Computed values

formula	space group	case	functional	calculated band gap [eV]	observed
monoclinic NbInS4	#13	-	hybrid DFT (HSE06)	0.70	-
monoclinic Bi2SSeCl2	#8	-	DD-PBE0	2.13	-
tetragonal Hf2Te	#139	-	DFT (PBEsol)	0.00	-
hexagonal PdLaSi	#187	-1.2% uniaxial strain along [1-100]	LDA (VWN)	0.00	-
monoclinic BiMg2Ba4AsSb2	#6	-	MS0	0.82	-
monoclinic CdHg2SeTe2	#8	on the lattice of Hg2ZnSeTe2	hybrid DFT (HSE06)	0.46	-
monoclinic Zn2Pb3Se2Te3	#8	-	hybrid DFT (HSE06)	0.83	-
CsClF6	R-3	+1.6% biaxial strain in the (0001) plane, other dimensions held	hybrid DFT (HSE06)	4.60	-
monoclinic BiYK2S4	#10	+0.75% uniaxial strain along [100]	evGW0@PBEsol	3.22	-
hexagonal LuKO2	#194	+4.5% shear strain between [1-100] and [11-20]	MS2	3.76	-
rhombohedral SrBaCl4	#166	-	hybrid DFT (HSE06)	6.62	-
monoclinic BaAuNaTeSe	#3	-1.6% uniaxial strain along [010]	hybrid DFT (HSE06)	2.74	-
rhombohedral HgSnCs2Cl6	#148	-	TASK	1.04	-
trigonal SnSi3	#164	-	mBJ	0.48	-
rutile TiO2	P42/mnm	-	N12-SX	3.44	band gap = 3.0 eV (rutile)
orthorhombic TiZrGe2O8	#71	at 10 GPa	HLE16	1.74	-